Calculated properties

SiHMe(OEt)2 adsorbed on bare Cu(111), associative (non-dissociative) adsorption at 0.67 nm⁻² / rev-vdW-DF2 / shortest adsorbate–surface H–Cu distance 1.83 Å